First-principles data

YScGa (space group P4/nmm), (100) face, 12.7 Å film by SOGGA -> electronic density of states near the Fermi level (within about 0.2 eV) 1.541 states/eV per atom